Computed values

* Dy3CoGaS7 (space group P63): r²SCAN electrons per atom (filled shells, Dy 5d) 1.8, electrons per atom (filled shells, Co 3d) 7.4, band centre from the valence band top (filled shells, Co 3d) -2.49 eV, electrons per atom (filled shells, Ga 4s) 0.9, band centre from the valence band top (filled shells, Ga 4s) -8.05 eV, electrons per atom (filled shells, Ga 4p) 1.7
* NH$_4$CaBr$_3$ (space group P2$_1$, #4): r²SCAN+rVV10 electrons per atom (filled shells, N 2p) 4.2, band centre from the valence band top (filled shells, N 2p) -7.83 eV, electrons per atom (filled shells, H 1s) 0.5, band centre from the valence band top (filled shells, H 1s) -7.83 eV, electrons per atom (filled shells, Br 4p) 5.7, band centre from the valence band top (filled shells, Br 4p) -1.05 eV
* ordered LiMgRhIn$_{0.5}$Ga$_{0.5}$ (space group P-4m2, #115): r²SCAN electrons per atom (filled shells, Ga 4s) 1.3, band centre from the Fermi level (filled shells, Ga 4s) -6.80 eV, electrons per atom (filled shells, Ga 4p) 2.7, band centre from the Fermi level (filled shells, Ga 4p) -2.85 eV
* Fe$_8$V$_4$La (space group I4/mmm, #139): r²SCAN electrons per atom (filled shells, La 5d) 2.7, band centre from the Fermi level (filled shells, La 5d) -2.50 eV, electrons per atom (filled shells, La 4f) 0.2, band centre from the Fermi level (filled shells, La 4f) -1.75 eV, electrons per atom (filled shells, V 3d) 3.9, band centre from the Fermi level (filled shells, V 3d) -2.13 eV
* Zn$_2$Cu$_2$La$_3$Si$_4$ (space group Immm, #71): r²SCAN electrons per atom (filled shells, Zn 3d) 9.9, band centre from the Fermi level (filled shells, Zn 3d) -7.87 eV, electrons per atom (filled shells, Si 3p) 3.3, band centre from the Fermi level (filled shells, Si 3p) -2.79 eV
* HfRhIn (space group P-62m): r²SCAN electrons per atom (filled shells, In 5p) 2.3, band centre from the Fermi level (filled shells, In 5p) -2.99 eV
* Sn$_2$In$_2$Mg$_3$ (space group C2/m, #12): r²SCAN electrons per atom (filled shells, Sn 5p) 3.4, band centre from the Fermi level (filled shells, Sn 5p) -2.34 eV
* Al$_3$Dy$_2$Si$_2$ (space group C2/m, #12): r²SCAN electrons per atom (filled shells, Dy 5d) 2.5, band centre from the Fermi level (filled shells, Dy 5d) -2.49 eV, electrons per atom (filled shells, Al 3p) 2.0, band centre from the Fermi level (filled shells, Al 3p) -3.67 eV, electrons per atom (filled shells, Si 3p) 2.9, band centre from the Fermi level (filled shells, Si 3p) -3.56 eV
* PtV$_2$C (space group P6$_3$/mmc, #194): r²SCAN electrons per atom (filled shells, V 3d) 3.8, band centre from the Fermi level (filled shells, V 3d) -2.80 eV, electrons per atom (filled shells, Pt 5d) 8.9, band centre from the Fermi level (filled shells, Pt 5d) -3.92 eV, electrons per atom (filled shells, C 2p) 3.3, band centre from the Fermi level (filled shells, C 2p) -4.75 eV
* Pd$_3$NiTi$_3$As$_4$ (space group Pm, #6): r²SCAN electrons per atom (filled shells, As 4s) 1.6, band centre from the Fermi level (filled shells, As 4s) -12.14 eV, electrons per atom (filled shells, As 4p) 3.8, band centre from the Fermi level (filled shells, As 4p) -4.26 eV
* Zr$_3$Y$_2$Ge$_4$ (space group P2$_1$/c, #14): r²SCAN electrons per atom (filled shells, Ge 4p) 3.0, band centre from the Fermi level (filled shells, Ge 4p) -2.59 eV
* Cu$_2$CoY$_8$ (space group C2/m, #12): r²SCAN electrons per atom (filled shells, Y 4d) 2.1, band centre from the Fermi level (filled shells, Y 4d) -1.23 eV, electrons per atom (filled shells, Co 3d) 7.8, band centre from the Fermi level (filled shells, Co 3d) -1.89 eV, electrons per atom (filled shells, Cu 3d) 9.6, band centre from the Fermi level (filled shells, Cu 3d) -3.17 eV